We ran rev-vdW-DF2 on the band of the antisymmetric deformation of CH3 bonded to three Mo (2 modes per cell) at the reacting site before the step Me* + H* → CH4 (earlier: CH4 dissociates at a bond to H) on Mo(110) (clean) (computational cell 1.1 nm² in area) (remark: not checked against measurements) and found that its infrared intensity (per cell, field normal to the surface) is 3.5 km/mol.

We ran PBEsol on HSE06 geometries on Sc on Y's site in cubic Y2O3 (space group Ia-3) (charge +1, spin 1/2, on the Y site with 6 O at a mean 2.28 Å, about C1 symmetry, nucleus: Y with 6 O at 2.22 to 2.34 Å, 2.34 Å from the atom with the most spin) (remark: the isotropic part lacks core polarization) and found that its isotropic ⁸⁹Y hyperfine coupling a is 5.92 MHz and its axial ⁸⁹Y hyperfine coupling b (A∥ = a + 2b) is -0.92 MHz.

We ran r2SCAN+rVV10 on the band of the symmetric Ge-Si stretch of SiH2 bonded to two Ge (one mode per cell) at the reacting site before the step SiH2* → SiH* + H* (bridging neighbouring atoms of two dimers in one row (Ge and Ge)) on otherwise clean Si(001)-2×1, with its top layer of Ge (2.4 nm² cell) (remark: not checked against measurements; less sure, as it couples to atoms that were held) and found that its infrared intensity (per cell, field normal to the surface) is 0.2 km/mol.

We ran HSE06 on the O_C-Be_C associate in C (space group Fd-3m) (charge +1, spin 1/2, about Cs symmetry, nucleus: C with 4 C at 1.53 to 1.55 Å, 2.42 Å from the atom with the most spin) and found that its principal ¹³C hyperfine value (smallest in size) is 10.5 MHz, its principal ¹³C hyperfine value (middle in size) is 10.9 MHz, its principal ¹³C hyperfine value (largest in size) is 25.8 MHz and its core-polarization part of the isotropic ¹³C hyperfine coupling is -5.30 MHz.

When initially adsorbate-free monoclinic WO3(001) after uptake of 0.9 HBr per nm² (periodic surface cell, 1.08 nm² in area) is calculated with r2SCAN+rVV10, the mean Bader charge (added H bonded to 1 O) is 0.60 e and the mean H-O bond length (added H bonded to 1 O) is 1.026 Å.

When the reaction Cu(acac)2* → Cu(acac)* + acac* on Al-terminated θ-CuAl2(001) precovered with 1.6 CH3CH(CH2)CH3 per nm² (1.83 nm² cell, acac: acetylacetonate) is calculated with RPBE//rev-vdW-DF2 (remark: the surface itself rearranges; counts from the reactant's rearranged layer), the energy of the transition state relative to the gas-phase reactant is -2.03 eV.

When the reaction Hf-O + H2S → Hf-SH + H-O of one molecule with one Hf-O bond in HfSiO4 (amorphous) (one representative bond, d(Hf–O) = 2.02 Å, forming ∠Hf–O–Hf = 113° and 147°, attacked Hf bound to 6 O, leaving O to 3 Hf) is calculated with transition-state theory on r2SCAN+rVV10 (remark: not checked against measurements; a learned potential made the glass; other bonds change too; may be several orders of magnitude too high; the search is unsure in glasses with a metal; includes the molecule's move from another atom, where it may react more easily; the attacked bond doesn't fully break; no tunnelling or back reaction), the log10 of the rate constant in s⁻¹ (once the molecule is beside the bond, 25 °C) is -1.4.

We ran HSE06 on r2SCAN geometries on a Ga atom (bonded to 4 O; 3.12 Å from the defect) at an O vacancy holding one H (charge +1; as H on metal; the missing O was bonded to 2 Ga and 1 Zn; nearest metals Zn at 1.7 Å, Ga at 1.8 Å, Ga at 3.1 Å, Ga at 3.3 Å and Ga at 3.3 Å) in amorphous Ga-Zn oxide (Ga:Zn = 2:1) (remark: such values missed their lab check; a learned potential made the glass) and found that its quadrupole coupling C_Q of ⁷¹Ga is 15.2 MHz.

We ran HSE06 on the Vac_O-Al_Ge associate in tetragonal GeO2 (most stable configuration of each charge state) (remark: its two charges lie on unlike sites or axes; not checked against measurements) and found that its transition level above the valence band top at a hydrostatic volume change of -1.5% (+1/-1) is 2.962 eV, its transition level above the valence band top at a hydrostatic volume change of +1.5% (+1/-1) is 2.950 eV, its transition level above the valence band top at -2% biaxial strain in the (001) plane (+1/-1) is 3.085 eV, its transition level above the valence band top at +2% biaxial strain in the (001) plane (+1/-1) is 2.865 eV, its transition level above the valence band top at -1% strain under uniaxial stress along [100] (+1/-1) is 2.979 eV and its transition level above the valence band top at +1% strain under uniaxial stress along [100] (+1/-1) is 2.947 eV.

We ran r2SCAN on r2SCAN+rVV10 geometries on a free-standing (100) film of 6 cation layers cut from antipolar orthorhombic (Pbca) Hf0.5Zr0.5O2 (indexed on a 10.0 × 5.2 × 5.1 Å cell, Hf and Zr in alternate planes, at +1.5% biaxial strain, bare) (remark: not checked against measurements; it may have no barrier to the lower form; only metastable) and found that its surface energy (mean of both faces, relative to the equally strained crystal) is 1.9 J/m2, its energy relative to the bulk monoclinic (P21/c) phase without strain is 592.6 meV per cation and its magnitude of the difference between its faces' vacuum levels is 0.00 eV.

We ran r2SCAN+rVV10 on the reaction Hf* + 4 F* + C2H6(g) → Hf vacancy + HfF3(C2H5)(g) + HF(g) at a top Hf atom (originally bonded to 6 F) on (-111) facet of HfF4 (periodic surface cell, 1.78 nm² in area) (remark: this method missed its lab check on which materials etch) and found that its overall reaction energy per atom removed is 5.31 eV.

When a Zn atom (bonded to 4 O at 1.92 to 2.07 Å) in amorphous In-Ga-Zn oxide (In:Ga:Zn = 2:1:2) (defect-free, quenched sample 6) is calculated with r2SCAN (remark: such values missed their lab check; a learned potential made the glass), the quadrupole coupling C_Q of ⁶⁷Zn is -16.6 MHz and the field-gradient asymmetry η is 0.89.

We ran HSE06 on r2SCAN geometries on an O atom (bonded to 2 In and 2 Zn; 2.78 Å from the defect) at an O vacancy with one H 4.0 Å away (charge -1; as H on metal; the missing O was bonded to 2 In and 2 Zn; the metals nearest to the vacant site are In at 1.3 Å, In at 1.7 Å, In at 2.8 Å, Zn at 3.8 Å and Ga at 3.8 Å) in non-crystalline In–Ga–Zn oxide with [In]:[Ga]:[Zn] = 3:1:2 (remark: such values missed their lab check; a learned potential made the glass; metals trap two of the electrons, and in HSE06 such forms are almost never as stable as charge +1) and found that its quadrupole coupling C_Q of ¹⁷O is 0.79 MHz.

When perovskite SrTiO3 with 1 Sr replaced by Ca and 1 Ti by Hf in a supercell of 8 formula units (one quasirandom arrangement, vanishing stress tensor, sp. gr. P1, pseudocubic directions labeled so that a ≤ b ≤ c) is calculated with PBEsol (remark: not checked against measurements; the perovskite cell's tilts and polarity may come from its cation order), the mean bond angle at the anions that join octahedra is 165.2 degrees and the largest deviation of a cell angle from 90° is 0.1 degrees.

When F on O's site next to Li on Ga's site in β-Ga2O3 (space group C2/m) (charge 0, spin 1/2, on the Ga site with 4 O at a mean 1.84 Å and the O site with 3 Ga at a mean 1.91 Å, about C1 symmetry) is calculated with DD-PBE0 on HSE06 geometries, the net spin on all the F atoms is 0.00 electrons, the net spin on all the Ga atoms is -0.02 electrons, the net spin on all the Li atoms is 0.00 electrons and the net spin on all the O atoms is 1.02 electrons.

When the Si_Zr-Ge_Zr associate in monoclinic ZrO2 (charge +1, spin 1/2, about C1 symmetry, nucleus: O with 1 Si at 1.67 Å and 2 Zr at 2.44 to 2.61 Å, 2.14 Å from the atom with the most spin) is calculated with HSE06, the principal ¹⁷O hyperfine value (smallest in size) is -8.04 MHz, the principal ¹⁷O hyperfine value (middle in size) is -9.11 MHz, the principal ¹⁷O hyperfine value (largest in size) is -201 MHz and the core-polarization part of the isotropic ¹⁷O hyperfine coupling is 54.9 MHz.

We ran RPBE on rescaled r2SCAN geometries on a free-standing 1.57 nm diameter [110] nanowire of TaP (space group I41md) (58 atoms per repeat, as Ta29P29, 300 K, current along the wire) (remark: not checked against measurements; partly reconstructed from the ideal cut) and found that its ballistic conductance is 5.52 G₀, its ballistic conductance per cross-sectional area is 0.217 ×10¹⁵ S/m², its ratio to the bulk's ballistic conductance per area is 4.07, its ratio to the bulk's conductivity (at the same constant relaxation time) is 1.56 and its share of the ballistic conductance in the majority spin channel is 48 %.

When the gas-phase dissociation Cr(CO)4(NCMe) → Cr(CO)4 + MeCN (NCMe: acetonitrile) is calculated with B2GP-PLYP-D3(BJ)//ωB97X-D3(BJ) (remark: not checked against measurements), the bond dissociation energy at 0 K is 1.65 eV.

When the cleavage of the Si–O bond by aqueous OH⁻ in the Si(OH)2F-OSiH3 cluster model of SiO2 (6 additional explicit water molecules, 1 M etchant, associative mechanism) is calculated with ωB97M-V/SMD//B3LYP-D4 (remark: this method missed its lab check), the Gibbs energy barrier at 25 °C (largest rise from the reactants or any minimum reached first) is 58.7 kJ/mol, the log10 of the Eyring rate per bond in s⁻¹ (25 °C, 1 mol/L of etchant) is 2.5 and the log10 of the second-order Eyring rate constant per bond in L mol⁻¹ s⁻¹ (25 °C, dilute limit) is 8.4.

When the short-circuited TiN(111)/Pca2_1-Hf0.5Zr0.5O2(001)/TiN(111) heterostructure with each electrode terminated by its Ti plane (8 cation planes thick, ordered alloy, rock-salt TiN strained to fit the film, abrupt single-domain model, polarization counted from cubic fluorite, with Zr in place of all the outermost cations at its top interface, polarized toward the top interface) is calculated with PBEsol on r2SCAN+rVV10 geometries (remark: the same calculation in HSE06 missed its lab check; electrons in the film probably pin an interface's barrier), the electron barrier (interface that the polarization points away from) is 0.70 eV, the electron barrier (interface that the polarization points toward) is 0.32 eV, the hole barrier (interface that the polarization points away from) is 3.33 eV and the hole barrier (interface that the polarization points toward) is 3.71 eV.

We ran r2SCAN on interstitial H near the interface of amorphous Al2O3 on bixbyite In2O3(001) (0.9 Å into the bixbyite In2O3 from interface 1, bonded to 1 O at charge +1, bonded to 1 Al + 1 In at charge -1, Fermi level at the VBM of bixbyite In2O3, against H2 molecules) (remark: one site in one model; not checked against measurements) and found that its formation energy (charge 0) is 2.51 eV and its formation energy (charge -1) is 3.76 eV.

When cation-codoped polar orthorhombic ZrO2 containing Mg (6.25% of cation sites) and Ta (12.5% of cation sites) (cell and ions relaxed to zero stress, single Zr26Ta4Mg2O64 SQS cell, single-domain state, 1 along the long axis, 3 along P measured from the fluorite phase) is calculated with r2SCAN (remark: not checked against measurements), the elastic constant C11 is 306 GPa, the elastic constant C22 is 372 GPa, the elastic constant C33 is 369 GPa, the elastic constant C23 is 118 GPa, the elastic constant C13 is 81 GPa and the elastic constant C12 is 115 GPa.

When a C atom (bonded to 2 H, C and O) of intact adsorbed EtOH on pristine β-Si3N4(10-10) (surface coverage 0.76 nm⁻²) is calculated with r2SCAN ΔSCF on r2SCAN+rVV10 geometries (remark: its lab check passed, but had no case like this; a bond of the surface opens; less sure, as electrons probably drifted into a level that the hole pulls down), the core-level C 1s binding energy (from the vacuum level of the adsorbate-free surface, calibrated to one measured line) is 293.95 eV.

When W_i at the pure edge dislocation, b = (1/2)⟨111⟩, in W (space group Im-3m) (dislocation with b = 1/2⟨111⟩ lying along ⟨112⟩ in the (110) slip plane, defect–image distance 7.7 Å along the line) is calculated with PBEsol, the distance of its best site from the core's centre is 1.6 Å.

We ran HSE06 on r2SCAN+rVV10 geometries on cation-codoped polar orthorhombic Hf0.5Zr0.5O2 containing Al (6.25% of cation sites) and W (3.12% of cation sites) (σ = 0, Zr15Hf14Al2WO64 SQS (one configuration), homogeneous P reversal through Pbcm, O anions traversing the metal planes) and found that its calculated band gap (at the transition state) is 4.0 eV.

When the Zr_Al-Y_Al associate in α-Al2O3 (space group R-3c) (charge 0, spin 1/2, about C3 symmetry, nucleus: Y with 6 O at 2.08 to 2.28 Å, part of the defect, 2.86 Å from the atom with the most spin) is calculated with r2SCAN on HSE06 geometries (remark: hardly checked against measurements for such a metal; the isotropic part lacks core polarization), the isotropic ⁸⁹Y hyperfine coupling a is -5.32 MHz and the axial ⁸⁹Y hyperfine coupling b (A∥ = a + 2b) is -0.80 MHz.

When Rh_Al in Ga7AlAs8 (space group F-43m) (alloy with ordered site occupancies) is calculated with HSE06 (remark: a charge may not be stable), the lowest stable charge is -2 e.

We ran r2SCAN + harmonic transition-state theory on Si_2O≡Si dangling bond near the Si(001)/HfO2 interface (0.4 Å into the Si from interface 1, the upper (001) face of Si against HfO2, total charge 0, reaction: Si-H + NH3 → Si-NH2 + H2) (remark: one path at one site in one model; the products have a lower arrangement; only H's modes are counted; no tunnelling; not checked against measurements) and found that its kinetic isotope effect on the reverse rate, hydrogen over deuterium (at 125 °C) is 0.9 and its kinetic isotope effect on the reverse rate, hydrogen over deuterium (at 400 °C) is 1.3.

We ran ωB97X-D3(BJ) on the product complex of the gas-phase ligand exchange Ni(CH2CHCH2)Cp + SiH(CH3)3 → NiHCp + Si(CH2CHCH2)(CH3)3 (singlet) and found that its Si-C distance (bond that the reaction forms) is 1.89 Å and its Si-C Mayer bond order (bond that the reaction forms) is 1.03.

When oxygen loss from adsorbed HCO (HCO* → CH* + O*) on the Si/Ti-terminated C54-TiSi2(131) slab with bulk axes a < b < c is calculated with harmonic transition-state theory on r2SCAN+rVV10//rev-vdW-DF2 (remark: the same calculation in rev-vdW-DF2 missed its lab check on barriers), the log10 of the forward rate constant in s⁻¹ (200 °C) is 3.5, the log10 of the forward rate constant in s⁻¹ (300 °C) is 5.2, the log10 of the forward rate constant in s⁻¹ (400 °C) is 6.4 and the log10 of the backward rate constant in s⁻¹ (300 °C, per site at unit coverages) is -10.4.

We ran r2SCAN+rVV10//PBE0-D3(BJ) on the gas-phase reaction CH2CCHNH2 → CHCCHNH + H2 (remark: not checked against measurements) and found that its reaction enthalpy at 298 K is 137.1 kJ/mol.

When Sc on Hf's site next to interstitial Cu in monoclinic HfO2 (space group P21/c) (in its lowest form at each charge) is calculated with r2SCAN (remark: the supercell may bias an open shell's anisotropy; not checked against measurements), the lowest principal value of the elastic dipole (positive if it expands the crystal) (charge +1, Fermi level at the valence band top) is 1.0 eV, the middle principal value of the elastic dipole (positive if it expands the crystal) (charge +1, Fermi level at the valence band top) is 6.8 eV and the highest principal value of the elastic dipole (positive if it expands the crystal) (charge +1, Fermi level at the valence band top) is 11.6 eV.